## wurtzite-type Al₀.₆₇Sc₀.₃₃N(0001) capacitor with Ti-terminated TiN(111) electrodes at zero bias, 8 cation planes thick, ordered alloy with zigzag chains of the rarer cation, rock-salt TiN strained to fit the film, single domain, with 1/3 F added for each outermost cation at its top interface, polarized toward the top interface
PBEsol on r2SCAN+rVV10 geometries results
remark: not checked against measurements; the electrode is strained by up to 5.6%; includes any change in the interface's reconstruction
energy change from the stoichiometric interface (relative to F2 at 0 K, uncorrected): -4.11 eV per F added